ZrRhPtAu [Pmmm]
functional: DFT-LDA
mean density of states in a window of roughly ±0.2 eV centred on E_F: 0.111 states/eV per atom